Calculated properties

SiO₂ (amorphous, densified), one Cl2 molecule, at one cell's bottleneck, in a ring of 9 Si and 9 O atoms, centred 1.83 Å from the nearest atom of the undisturbed glass, closest contact Cl to O 2.48 Å / transition-state theory on r2SCAN+rVV10 (remark: not checked against measurements; the glass is a bond-switching model; for the intact gas, which may also react with the glass; uncertain by an order of magnitude or more; a real film may be far more permeable) / log₁₀ gas permeability in mol·m/(m²·s·Pa), that cell, dilute limit, 25 °C -82.0 / log₁₀ gas permeability in mol·m/(m²·s·Pa), that cell, dilute limit, 200 °C -57.9 / log₁₀ gas permeability in mol·m/(m²·s·Pa), that cell, dilute limit, 400 °C -45.6 / log₁₀ gas permeability in mol·m/(m²·s·Pa), that cell, dilute limit, 900 °C -33.1
porous organosilicate glass (SiCOH) with two methyl groups to three Si (modelled as Si27C18O45H54), one HCl molecule / transition-state theory on r2SCAN+rVV10 (remark: not checked against measurements; the glass is a bond-switching model; uncertain by an order of magnitude or more; a real film may be far more permeable; in some cells a lower path may be missing, or the top is approximate, as no saddle converged, or the gas only turns or shifts at the saddle) / log10 of the permeation coefficient in mol/(m·s·Pa) (low-pressure limit, 200 °C, median of 5 cells) -11.3 / log10 of the permeation coefficient in mol/(m·s·Pa) (low-pressure limit, 400 °C, median of 5 cells) -11.8
amorphous SiOCN with 11% H (modelled as Si40O40N18C10H14), one H2 molecule / transition-state theory on PBE0-D3(BJ) on r2SCAN+rVV10 geometries (remark: not checked against measurements; the glass is a bond-switching model; uncertain by an order of magnitude or more; a real film may be far more permeable; in some cells the top is approximate, as no saddle converged, or one of the path's saddles is unconfirmed, so the barrier may be too low) / log10 of the permeation coefficient in mol/(m·s·Pa) (low-pressure limit, 25 °C, median of 5 cells) -17.3 / log10 of the permeation coefficient in mol/(m·s·Pa) (low-pressure limit, 200 °C, median of 5 cells) -15.9 / log10 of the permeation coefficient in mol/(m·s·Pa) (low-pressure limit, 400 °C, median of 5 cells) -15.1
Ta₂O₅ in the amorphous state, one H2O molecule, at one cell's bottleneck, in a ring of 6 Ta and 6 O atoms, centred 2.34 Å from the nearest atom of the undisturbed glass, closest contact H to O 1.69 Å / transition-state theory on r2SCAN+rVV10 (remark: not checked against measurements; a learned potential made the glass; may hold only below about 10^-4 Pa; for the intact gas, which may also react with the glass; uncertain by an order of magnitude or more; a real film may be far more permeable) / log₁₀ gas permeability in mol·m/(m²·s·Pa), that cell, dilute limit, 25 °C -15.1
Si₂₂C₂₂O₃₃H₆₆ supercell representing low-k OSG (SiCOH) with one terminal methyl per Si, one NH3 molecule, at one cell's bottleneck, centred 1.79 Å from the nearest atom of the undisturbed glass, closest contact H to H 2.21 Å / transition-state theory on r2SCAN+rVV10 (remark: not checked against measurements; the glass is a bond-switching model; what the saddle joins is unconfirmed; the barrier is only a lower bound for its path; a lower path may be missing; uncertain by an order of magnitude or more; a real film may be far more permeable) / log₁₀ gas permeability in mol·m/(m²·s·Pa), that cell, dilute limit, 25 °C -15.5 / log₁₀ gas permeability in mol·m/(m²·s·Pa), that cell, dilute limit, 200 °C -15.1 / log₁₀ gas permeability in mol·m/(m²·s·Pa), that cell, dilute limit, 400 °C -14.8